Simulation summary

Crystal  Case  Theory  Remark  Result
beta-Si3N4 (10-10) (clean surface)  Si atom (in C3H9Si; bonded to 3 C, and to N of the surface) of reacted SiMe3Cl (split into C3H9Si (on N) and Cl (on Si)), coverage 0.76 per nm²  PBEsol ΔSCF on r²SCAN+rVV10 geometries  its lab check passed, but had no case like this; other products may be lower  Si 2p3/2 binding energy (referenced to the vacuum level of the adsorbate-free surface, calibrated to one measured line) 105.96 eV; ΔE_B(Si 2p3/2) relative to the substrate line -1.31 eV
bare Si(100), with buckled dimers (p(2×2))  surface Si atom (bonded to 3 Si, and to Ta of the adsorbate; 0.2 Å below the adsorbate-free surface's top heavy atom) beside intact adsorbed Ta(NtBu)(NEt2)3, coverage 0.42 per nm²  r²SCAN ΔSCF on r²SCAN+rVV10 geometries  its lab check passed, but had no case like this; at best metastable, as a reacted form is lower  Si 2p3/2 binding energy (referenced to the vacuum level of the adsorbate-free surface, calibrated to one measured line) 103.59 eV; ΔE_B(Si 2p3/2) relative to the substrate line -0.66 eV; Si 2p3/2 XPS shift due to initial-state effects, measured from the substrate's own peak -0.60 eV; final-state relaxation term in BE(Si 2p3/2) − BE(substrate Si 2p3/2) -0.06 eV
fluorinated monoclinic HfO2(001) surface with 7.6 bridging F atoms per nm²  Si atom (bonded to N and 3 C) of intact adsorbed SiMe3(NMe2), coverage 0.95 per nm²  HSE06 ΔSCF on r²SCAN+rVV10 geometries  its lab check passed, but had no case like this; one of several forms of this termination; the surface is metastable, as it has a lower form  Si 2p3/2 binding energy (referenced to the vacuum level of the adsorbate-free surface, calibrated to one measured line) 106.39 eV